Calculated properties

* clean Cu(100), surface Cu atom (bonded to 8 Cu, and to S of the adsorbate; 0.1 Å above the adsorbate-free surface's top heavy atom) beside intact adsorbed H2S, adsorption density 0.99 nm⁻²: r2SCAN ΔSCF on r2SCAN+rVV10 geometries E<sub>B</sub>(Cu 2p3/2) (E<sub>F</sub> = 0, calibrated to one experimental line) 932.70 eV, XPS chemical shift of Cu 2p3/2 from the substrate component -0.10 eV, Cu 2p3/2 BE shift from the substrate line (initial-state part only) -0.23 eV, Cu 2p3/2 core-level shift from the substrate line (final-state part only) 0.13 eV